Calculated properties

polar orthorhombic (Pca21) ZrO2 with C on 1.56% of the anion sites and compensating vacancies on 1.56% of the O sites, stress-free, Zr32CO62 cell, single domain, axis 1 the long one and 3 along the polarization as counted from fluorite / LDA (remark: not checked against measurements) / elastic constant C11 384 GPa / elastic constant C22 410 GPa / elastic constant C33 402 GPa / elastic constant C23 144 GPa / elastic constant C13 133 GPa / elastic constant C12 162 GPa
Sc/F co-substituted polar orthorhombic Hf₀.₅Zr₀.₅O₂, Sc at 3.12% of the cation sublattice and F at 1.56% of the anion sublattice, 0 GPa, Zr₁₆Hf₁₅ScO₆₃F quasirandom supercell, single configuration, single domain, 1-axis on the long axis, 3-axis on the polarization vector as defined from cubic fluorite / r2SCAN+rVV10 (remark: not checked against measurements) / elastic constant C11 392 GPa / elastic constant C22 399 GPa / elastic constant C33 389 GPa / elastic constant C23 130 GPa / elastic constant C13 114 GPa / elastic constant C12 152 GPa
polar orthorhombic (Pca21) Hf0.5Zr0.5O2 with Mg on 3.12% of the cation sites, compensating vacancies on 1.56% of the O sites and uncompensated vacancies on 1.56% of the O sites, stress-free, one quasi-random Zr16Hf15MgO62 cell, single domain, axis 1 the long one and 3 along the polarization as counted from fluorite / r2SCAN+rVV10 (remark: not checked against measurements) / elastic constant C11 361 GPa / elastic constant C22 390 GPa / elastic constant C33 384 GPa / elastic constant C23 127 GPa / elastic constant C13 109 GPa / elastic constant C12 141 GPa
polar orthorhombic (Pca21) ZrO2 with N on 1.56% of the anion sites and Cl on 1.56% of the anion sites, stress-free, Zr32O62NCl cell, single domain, axis 1 the long one and 3 along the polarization as counted from fluorite / r²SCAN (remark: not checked against measurements) / elastic constant C11 344 GPa / elastic constant C22 375 GPa / elastic constant C33 369 GPa / elastic constant C23 122 GPa / elastic constant C13 95 GPa / elastic constant C12 130 GPa
polar orthorhombic (Pca21) HfO₂ with N on 3.12% of the anion sites and compensating vacancies on 1.56% of the O sites, monodomain (001) film under -2% biaxial epitaxial strain, Hf₃₂O₆₁N₂ cell, long axis along 1, polarization (relative to fluorite) along 3 / LDA (remark: not checked against measurements) / elastic constant C11 484 GPa / elastic constant C22 423 GPa / elastic constant C33 451 GPa / elastic constant C23 165 GPa / elastic constant C13 161 GPa / elastic constant C12 219 GPa
Pca2₁ ZrO₂ with 6.25% Nd on cation sites, compensated by vacancies on 1.56% of O sites, (111) film, +2% biaxial strain, Zr₃₀Nd₂O₆₃ SQS cell, single domain, axis 1 = long axis, axis 3 ∥ P (fluorite reference) / LDA (remark: not checked against measurements) / elastic constant C11 321 GPa / elastic constant C22 357 GPa / elastic constant C33 352 GPa / elastic constant C23 115 GPa / elastic constant C13 100 GPa / elastic constant C12 122 GPa
Y,V-codoped polar orthorhombic Hf₀.₅Zr₀.₅O₂ (Pca2₁) with 9.38% Y and 9.38% V on the cation sites, 0 GPa, Hf₁₃Zr₁₃Y₃V₃O₆₄ quasirandom supercell, single configuration, single domain, 1-axis on the long axis, 3-axis on the polarization vector as defined from cubic fluorite / PBEsol (remark: not checked against measurements; the polar phase is strongly distorted) / elastic constant C11 223 GPa / elastic constant C22 318 GPa / elastic constant C33 345 GPa / elastic constant C23 120 GPa / elastic constant C13 74 GPa / elastic constant C12 81 GPa
polar orthorhombic (Pca21) ZrO2 with Sr on 3.12% of the cation sites, compensating vacancies on 1.56% of the O sites and uncompensated vacancies on 1.56% of the O sites, stress-free, one quasi-random Zr31SrO62 cell, single domain, axis 1 the long one and 3 along the polarization as counted from fluorite / LDA (remark: not checked against measurements) / elastic constant C11 376 GPa / elastic constant C22 361 GPa / elastic constant C33 349 GPa / elastic constant C23 124 GPa / elastic constant C13 128 GPa / elastic constant C12 157 GPa
Ca and Hf co-doped wurtzite Al₀.₆₇Sc₀.₃₃N (4.17% and 4.17% of cation sites, respectively), σ = 0, monodomain, single SQS configuration, Al₂₈Sc₁₆Hf₂Ca₂N₄₈ / r2SCAN+rVV10 (remark: not checked against measurements) / elastic constant C11 285 GPa / elastic constant C12 149 GPa / elastic constant C13 134 GPa / elastic constant C33 190 GPa / elastic constant C44 97 GPa
Pca2₁ Hf₀.₅Zr₀.₅O₂ with 12.5% Eu on cation sites, compensated by vacancies on 3.12% of O sites, 0 GPa, Hf₁₄Zr₁₄Eu₄O₆₂ quasirandom supercell, single configuration, single domain, 1-axis on the long axis, 3-axis on the polarization vector as defined from cubic fluorite / PBEsol (remark: not checked against measurements) / elastic constant C11 313 GPa / elastic constant C22 359 GPa / elastic constant C33 362 GPa / elastic constant C23 129 GPa / elastic constant C13 113 GPa / elastic constant C12 139 GPa
polar orthorhombic (Pca21) HfO2 with Ca on 3.12% of the cation sites and Ta on 6.25% of the cation sites, stress-free, one quasi-random Hf29Ta2CaO64 cell, single domain, axis 1 the long one and 3 along the polarization as counted from fluorite / r²SCAN (remark: not checked against measurements) / elastic constant C11 372 GPa / elastic constant C22 406 GPa / elastic constant C33 399 GPa / elastic constant C23 130 GPa / elastic constant C13 107 GPa / elastic constant C12 142 GPa
Y,Mo-codoped polar orthorhombic ZrO₂ (Pca2₁) with 6.25% Y and 3.12% Mo on the cation sites, 0 GPa, Zr₂₉Y₂MoO₆₄ quasirandom supercell, single configuration, single domain, 1-axis on the long axis, 3-axis on the polarization vector as defined from cubic fluorite / r²SCAN (remark: not checked against measurements) / elastic constant C11 292 GPa / elastic constant C22 358 GPa / elastic constant C33 358 GPa / elastic constant C23 111 GPa / elastic constant C13 79 GPa / elastic constant C12 104 GPa